Computed values

Formula  System  Functional  Remark  Adsorption energy of the intact molecule, negative when bound [eV]
amorphous SiO2 with 4.1 OH per nm²  bis(ethylcyclopentadienyl)ruthenium adsorbed on a full inhibitor layer of bis(dimethylamino)dimethylsilane (bound by SiMe2(NMe2)2 + H* → SiC4H12N* + C2H7N; 2.1 per nm²), 1.45 nm² cell  ωB97M-V//r2SCAN+rVV10  not checked against measurements; one patch of a glass that a learned potential made; the slab has a lower form  -0.91
amorphous Si3N4 with surface densities of 4.3 NH2 and 4.3 NH per nm²  hexamethyldisilazane adsorbed, in-plane cell area 1.16 nm²  r2SCAN+rVV10  not checked against measurements; one patch of a glass that a learned potential made; the slab has a lower form  -0.81